Simulation summary

According to DD-PBE0 on HSE06 geometries, the (H(i)–N(O)) defect complex in HfSiO4 (I41/amd, no. 141) (charge +1, spin 1/2, about C1 symmetry, nucleus: Hf with 7 O at 2.04 to 2.30 Å, 1 N at 2.23 Å and 1 H at 2.55 Å, 2.23 Å from the atom with the most spin) (remark: this charge is never the stable one) has a net spin on the atom (in its Voronoi cell) of -0.010 electrons.